First-principles data

Crystal, Symmetry, Method, Result
triclinic FrCuFeF6, P1, r²SCAN+U shifted to the HSE06 gap, principal refractive index at 589 nm (axis inclined 14° to c) 1.54; refractive index at 589 nm for light polarized at 37° to b 1.57; index of refraction at 589 nm along a principal axis tilted 3° from a 1.59
Ca2CuO2I, R-3m, r²SCAN shifted to the HSE06 gap, RI at 589 nm (polarization ⊥ c) 2.11; nc(589 nm) 2.04